DFT results

Formula & Case & Functional & Remark & Result \\
\hline
reduced-density amorphous InGaZnO4 (ρ = 5.53 g cm⁻³) & O atom (bonded to 3 Ga; 3.31 Å from the defect) at an O vacancy holding two H (charge 0; as two H on metals; the missing O was bonded to 1 Ga and 2 Zn; nearest metals Zn at 1.7 Å, Ga at 2.2 Å, Zn at 2.6 Å, Zn at 3.3 Å and Ga at 3.7 Å) & HSE06 on r2SCAN geometries & such values missed their lab check; a learned potential made the glass; includes a lasting rearrangement of the glass & ¹⁷O quadrupole coupling C_Q (eQV_zz/h) 4.94 MHz \\
amorphous In-Ga-Zn-O (In:Ga:Zn = 5:1:6) & O atom (bonded to 3 In and 1 Zn; 3.14 Å from the defect) at an O vacancy (charge 0; the missing O was bonded to 2 In and 2 Zn; nearest metals Zn at 1.7 Å, In at 1.8 Å, In at 2.0 Å, Zn at 2.4 Å and Zn at 3.1 Å) & DFT-r2SCAN & such values missed their lab check; a learned potential made the glass & ¹⁷O quadrupole coupling C_Q (eQV_zz/h) -1.69 MHz; electric-field-gradient (EFG) asymmetry η 0.88 \\
amorphous In-Ga-Zn-O (In:Ga:Zn = 2:2:1) & O atom (bonded to 2 In and 1 Ga; 3.82 Å from the defect) at interstitial H (charge +1; as a hydroxyl; nearest metals Ga at 2.4 Å, In at 2.5 Å, Ga at 2.7 Å, Ga at 2.8 Å and In at 3.2 Å) & DFT-r2SCAN & such values missed their lab check; a learned potential made the glass & ¹⁷O quadrupole coupling C_Q (eQV_zz/h) 4.44 MHz; electric-field-gradient (EFG) asymmetry η 0.73 \\
amorphous In-Ga-Zn-O (In:Ga:Zn = 1:3:2) & O atom (bonded to 1 Ga and 2 Zn; 3.35 Å from the defect) at interstitial H (charge -1; as a hydroxyl; nearest metals Zn at 2.6 Å, In at 2.6 Å, In at 2.7 Å, Ga at 3.0 Å and Ga at 3.1 Å) & DFT-r2SCAN & such values missed their lab check; a learned potential made the glass; metals trap two of the electrons, and in HSE06 such forms are almost never as stable as charge +1 & ¹⁷O quadrupole coupling C_Q (eQV_zz/h) 5.79 MHz; electric-field-gradient (EFG) asymmetry η 0.54 \\
amorphous Ga2O3 (a-Ga2O3) & O atom (bonded to 3 Ga; 2.89 Å from the defect) (the higher in coupling of 2 such) at an O vacancy (charge 0; the missing O was bonded to 4 Ga; nearest metals Ga at 1.4 Å, Ga at 2.0 Å, Ga at 2.1 Å, Ga at 2.2 Å and Ga at 3.4 Å) & LAK on r2SCAN geometries & such values missed their lab check; a learned potential made the glass & ¹⁷O quadrupole coupling C_Q (eQV_zz/h) 5.37 MHz \\
amorphous In-Ga-Zn-O (In:Ga:Zn = 2:1:1) & O atom (bonded to 1 In and 2 Ga; 2.91 Å from the defect) at interstitial H (charge -1; as a hydroxyl; nearest metals In at 2.8 Å, In at 2.8 Å, In at 2.9 Å, In at 3.0 Å and In at 3.1 Å) & DFT-r2SCAN & such values missed their lab check; a learned potential made the glass; it may ionize in a larger cell; metals trap two of the electrons, and in HSE06 such forms are almost never as stable as charge +1; includes a lasting rearrangement of the glass & ¹⁷O quadrupole coupling C_Q (eQV_zz/h) 4.92 MHz; electric-field-gradient (EFG) asymmetry η 0.40 \\
amorphous In-Ga-Zn-O (In:Ga:Zn = 2:1:2) & O atom (bonded to 2 In, 1 Ga and 1 Zn; 2.90 Å from the defect) (the lower in coupling of 2 such) at an O vacancy holding one H (charge +1; as H on metal; the missing O was bonded to 2 In and 2 Zn; nearest metals Zn at 1.8 Å, Zn at 1.9 Å, In at 2.2 Å, In at 2.6 Å and Ga at 3.4 Å) & HSE06 on r2SCAN geometries & such values missed their lab check; a learned potential made the glass; the sign means little, as η is near 1 & ¹⁷O quadrupole coupling C_Q (eQV_zz/h) -3.18 MHz \\
non-crystalline In-Ga oxide of metal composition In:Ga = 1:1 & O atom (of a hydroxyl; neighbours Ga at 1.88 Å (which has 4 O), Ga at 2.12 Å (5 O), In at 2.39 Å (6 O); H at 0.999 Å; 1.0 Å from the defect) at interstitial H (charge +1; as a hydroxyl; nearest metals Ga at 2.3 Å, Ga at 2.3 Å, Ga at 2.5 Å, Ga at 2.9 Å and In at 3.2 Å) & DFT-r2SCAN & such values missed their lab check; a learned potential made the glass; the sign means little, as η is near 1 & ¹⁷O quadrupole coupling C_Q (eQV_zz/h) -5.02 MHz; electric-field-gradient (EFG) asymmetry η 0.89 \\
non-crystalline In-Zn oxide of metal composition In:Zn = 1:3 & O atom (neighbours Zn at 1.94 Å (which has 4 O), Zn at 1.96 Å (3 O), Zn at 2.16 Å (5 O), In at 2.27 Å (6 O); 2.52 Å from the defect) at an O vacancy (charge +2; the missing O was bonded to 1 In and 3 Zn; nearest metals Zn at 2.1 Å, In at 2.2 Å, Zn at 2.3 Å, Zn at 2.4 Å and In at 3.4 Å) & LAK on r2SCAN geometries & such values missed their lab check; a learned potential made the glass; includes a lasting rearrangement of the glass & ¹⁷O quadrupole coupling C_Q (eQV_zz/h) 3.41 MHz; electric-field-gradient (EFG) asymmetry η 0.60 \\
amorphous In-Ga-Zn-O (In:Ga:Zn = 1:4:1) & O atom (bonded to 1 In and 2 Ga at 1.86 to 2.11 Å) (the lower in coupling of 2 such), defect-free, quenched sample 1 & LAK on r2SCAN geometries & such values missed their lab check; a learned potential made the glass & ¹⁷O quadrupole coupling C_Q (eQV_zz/h) 3.57 MHz \\
amorphous In-Ga-Zn oxide (In:Ga:Zn = 2:3:1) & O atom (bonded to 1 In, 1 Ga and 2 Zn; 3.18 Å from the defect) at an O vacancy (charge 0; the missing O was bonded to 1 In, 1 Ga and 1 Zn; nearest metals Ga at 1.4 Å, Zn at 2.0 Å, In at 2.0 Å, In at 3.3 Å and Zn at 3.4 Å) & HSE06 on r2SCAN geometries & such values missed their lab check; a learned potential made the glass & ¹⁷O quadrupole coupling C_Q (eQV_zz/h) -2.88 MHz \\
amorphous In-Ga-Zn-O (In:Ga:Zn = 3:1:2) & O atom (bonded to 1 In and 2 Ga; 3.15 Å from the defect) at an O vacancy (charge +2; the missing O was bonded to 2 In, 1 Ga and 1 Zn; nearest metals In at 2.1 Å, In at 2.3 Å, Ga at 2.4 Å, Zn at 2.9 Å and Ga at 3.3 Å) & LAK on r2SCAN geometries & such values missed their lab check; a learned potential made the glass; includes a lasting rearrangement of the glass & ¹⁷O quadrupole coupling C_Q (eQV_zz/h) 4.36 MHz \\
amorphous In-Ga-Zn-O (In:Ga:Zn = 3:2:1) & O atom (bonded to 3 In and 1 Ga; 2.78 Å from the defect) at an O vacancy holding one H (charge -1; as H on metal; the missing O was bonded to 3 In and 1 Ga; nearest metals Ga at 1.6 Å, In at 1.7 Å, In at 2.3 Å, In at 2.5 Å and Ga at 3.7 Å) & DFT-r2SCAN & such values missed their lab check; a learned potential made the glass; it may ionize in a larger cell; metals trap two of the electrons, and in HSE06 such forms are almost never as stable as charge +1 & ¹⁷O quadrupole coupling C_Q (eQV_zz/h) 2.87 MHz; electric-field-gradient (EFG) asymmetry η 0.55 \\
amorphous In-Ga-Zn-O (In:Ga:Zn = 4:2:3) & O atom (bonded to 2 In, 1 Ga and 1 Zn; 2.92 Å from the defect) at an O vacancy holding one H (charge -1; as H on metal; the missing O was bonded to 2 In and 2 Zn; nearest metals Zn at 1.8 Å, Zn at 1.9 Å, In at 2.1 Å, In at 2.5 Å and Zn at 3.6 Å) & LAK on r2SCAN geometries & such values missed their lab check; a learned potential made the glass; it may ionize in a larger cell; metals trap two of the electrons, and in HSE06 such forms are almost never as stable as charge +1 & ¹⁷O quadrupole coupling C_Q (eQV_zz/h) -2.29 MHz \\
non-crystalline In-Zn oxide of metal composition In:Zn = 1:5 & O atom (bonded to 4 Zn; 2.97 Å from the defect) at an O vacancy holding one H (charge +1; as H on metal; the missing O was bonded to 4 Zn; nearest metals Zn at 1.8 Å, Zn at 1.8 Å, Zn at 2.4 Å, Zn at 2.9 Å and Zn at 3.1 Å) & DFT-r2SCAN & such values missed their lab check; a learned potential made the glass; the sign means little, as η is near 1 & ¹⁷O quadrupole coupling C_Q (eQV_zz/h) -1.76 MHz; electric-field-gradient (EFG) asymmetry η 0.97 \\
amorphous In-Zn oxide (In:Zn = 1:1) & O atom (bonded to 2 In and 1 Zn at 1.91 to 2.10 Å), defect-free, quenched sample 4 & DFT-r2SCAN & such values missed their lab check; a learned potential made the glass & ¹⁷O quadrupole coupling C_Q (eQV_zz/h) 3.95 MHz; electric-field-gradient (EFG) asymmetry η 0.15 \\
amorphous In-Ga-Zn oxide (In:Ga:Zn = 1:1:4) & O atom (bonded to 1 In and 3 Zn at 1.89 to 2.48 Å), defect-free, quenched sample 4 & HSE06 on r2SCAN geometries & such values missed their lab check; a learned potential made the glass & ¹⁷O quadrupole coupling C_Q (eQV_zz/h) 3.97 MHz \\
non-crystalline In-Ga oxide of metal composition In:Ga = 2:1 & O atom (bonded to 2 In and 2 Ga at 1.92 to 2.26 Å), defect-free, quenched sample 2 & LAK on r2SCAN geometries & such values missed their lab check; a learned potential made the glass & ¹⁷O quadrupole coupling C_Q (eQV_zz/h) 1.70 MHz \\
amorphous In-Ga-Zn-O (In:Ga:Zn = 1:3:6) & O atom (bonded to 3 Zn; 3.05 Å from the defect) at an O vacancy (charge +2; the missing O was bonded to 4 Zn; nearest metals Zn at 2.2 Å, Zn at 2.3 Å, Zn at 2.5 Å, Zn at 2.6 Å and Zn at 2.7 Å) & DFT-r2SCAN & such values missed their lab check; a learned potential made the glass; the sign means little, as η is near 1 & ¹⁷O quadrupole coupling C_Q (eQV_zz/h) 4.81 MHz; electric-field-gradient (EFG) asymmetry η 0.94 \\
amorphous In-Ga-Zn oxide (In:Ga:Zn = 2:1:3) & O atom (bonded to 2 In and 2 Ga; 3.59 Å from the defect) at an O vacancy holding one H (charge +1; as H on metal; the missing O was bonded to 2 In, 1 Ga and 1 Zn; nearest metals In at 2.1 Å, In at 2.3 Å, Ga at 2.3 Å, Zn at 3.0 Å and Zn at 3.4 Å) & HSE06 on r2SCAN geometries & such values missed their lab check; a learned potential made the glass; the sign means little, as η is near 1 & ¹⁷O quadrupole coupling C_Q (eQV_zz/h) -1.75 MHz \\
non-crystalline In-Zn oxide of metal composition In:Zn = 2:1 & O atom (bonded to 3 In and 1 Zn; 3.30 Å from the defect) at an O vacancy holding two H (charge +2; as one H on metal and a hydroxyl; the missing O was bonded to 4 In; nearest metals In at 2.1 Å, In at 2.2 Å, In at 2.7 Å, In at 3.1 Å and In at 3.5 Å) & LAK on r2SCAN geometries & such values missed their lab check; a learned potential made the glass & ¹⁷O quadrupole coupling C_Q (eQV_zz/h) -1.40 MHz \\
non-crystalline In-Ga oxide of metal composition In:Ga = 1:2 & O atom (bonded to 3 Ga at 1.83 to 2.02 Å), defect-free, quenched sample 1 & r2SCAN with semicore states & such values missed their lab check; a learned potential made the glass & ¹⁷O quadrupole coupling C_Q (eQV_zz/h) 5.19 MHz \\
amorphous In-Ga-Zn oxide (In:Ga:Zn = 3:1:1) & O atom (bonded to 3 In at 2.10 to 2.14 Å) (the higher in coupling of 2 such), defect-free, quenched sample 3 & HSE06 on r2SCAN geometries & such values missed their lab check; a learned potential made the glass & ¹⁷O quadrupole coupling C_Q (eQV_zz/h) 5.30 MHz \\
amorphous In2O3 (a-In2O3) & O atom (bonded to 4 In; 2.79 Å from the defect) at interstitial H (charge -1; as a hydroxyl; nearest metals In at 2.6 Å, In at 2.7 Å, In at 3.0 Å, In at 3.1 Å and In at 3.2 Å) & LAK on r2SCAN geometries & such values missed their lab check; a learned potential made the glass; it may ionize in a larger cell; metals trap two of the electrons, and in HSE06 such forms are almost never as stable as charge +1; includes a lasting rearrangement of the glass & ¹⁷O quadrupole coupling C_Q (eQV_zz/h) 1.79 MHz \\
amorphous Ga-Zn oxide (Ga:Zn = 1:1) & O atom (bonded to 2 Ga and 1 Zn; 2.74 Å from the defect) at an O vacancy (charge 0; the missing O was bonded to 2 Ga and 2 Zn; nearest metals Zn at 1.7 Å, Ga at 1.8 Å, Ga at 1.8 Å, Zn at 2.6 Å and Zn at 3.1 Å) & LAK on r2SCAN geometries & such values missed their lab check; a learned potential made the glass; the sign means little, as η is near 1 & ¹⁷O quadrupole coupling C_Q (eQV_zz/h) -4.00 MHz \\